Compound & Space group & System & Method & Remark & Result \\
\hline
amorphous GaZnO_x (Ga/Zn = 2/1) & - & Ga atom (bonded to 5 O at 1.87 to 2.04 Å), defect-free, quenched sample 2 & LAK on r2SCAN geometries & such values missed their lab check; a learned potential made the glass & ⁷¹Ga quadrupole coupling C_Q (eQV_zz/h) 9.5 MHz \\
rock-salt MgO with 4 Be for Mg in 16 formula units & - & one quasi-random cell, (001) film clamped to the lattice of TiN, space group P1, pseudocubic axes a ≤ b & LDA & the same calculation in PBEsol on the r2SCAN+rVV10 structure missed its lab check & electronic contribution to the permittivity along a 3.15; optical dielectric constant along the b axis 3.16; high-frequency dielectric constant along c 3.13 \\
free pair of neutral boron and bromine atoms & - & lowest electronic state found, the interaction energy over the bare nuclei's repulsion & scalar-relativistic r2SCAN & not checked against measurements & screening function at r = 1.5 Å -0.00124; screening function at r = 1.6 Å -0.00219 \\
gaseous InMe(dmae) & - & name: (2-dimethylaminoethoxo)(methyl)indium & ωB97M-V//ωB97X-D3(BJ) & - & cation relaxation energy (E$_{relaxed}$ − E$_{neutral}$ geometry) -1.15 eV; negative-ion energy change on relaxing from the neutral's geometry -0.52 eV \\
R3m phase of InGaZnO$_4$ with hydrogen impurities occupying 1.56% of the oxygen lattice sites (7.7×10²⁰ per cm³) & - & crystal with Ga and Zn in separate layers, periodic array of neutral dopants, site beside 1 Ga and 3 Zn, at the undoped r2SCAN lattice, no spin-orbit coupling & LAK on r2SCAN geometries & not checked against measurements; the Fermi level is uncertain & Fermi energy measured from the bottom of the conduction band 0.860 eV \\
amorphous SiO2 with 4.1 OH per nm² & - & inhibitor layer of imidazole (bound by imidazole → imidazole*), 1.45 nm² cell, 0.7 molecules per nm² & transition-state theory on r2SCAN+rVV10 & this method missed its lab check on layers' densities and losses; one patch of a glass that a learned potential made; the slab has a lower form; this layer may not form & lg(k$_{des}$/s⁻¹), molecular desorption, T = 150 °C 2.6; lg(k$_{des}$/s⁻¹), molecular desorption, T = 250 °C 5.3; lg(k$_{des}$/s⁻¹), molecular desorption, T = 350 °C 7.2; lg(k$_{des}$/s⁻¹), molecular desorption, T = 450 °C 8.5 \\
amorphous Al2O3 with 7.2 OH per nm² & - & reaction MoO2Br2 → MoO2Br* + Br* at a full inhibitor layer of acetylacetone (enol) (bound by Hacac + OH* → C5H7O2* + H2O; 3.6 per nm²), less one molecule per cell,, 1.11 nm² cell & optB88-vdW//r2SCAN+rVV10 & not checked against measurements; a product has no bond to the surface, and might desorb; one patch of a glass that a learned potential made; the slab has a lower form & ΔE$_r$ for forming the adsorbed products from the non-interacting reactants -1.27 eV \\
orthorhombic PtSi & Pnma & tungsten-on-platinum substitution ($\mathrm{W_{Pt}}$) & r2SCAN + defect scattering theory & not checked against measurements; the crystal distorts easily, so it may depend on the cell & average residual resistivity per at.% over crystal directions, dilute limit 36.4 μΩ cm per at.% \\